Task: estimate the DFT-r2SCAN result for a neutral Ni-on-Al antisite in RuNiGaAl (Pmmm) (32-atom cell, from the pure elements).
Answer: ΔEf 1.66 eV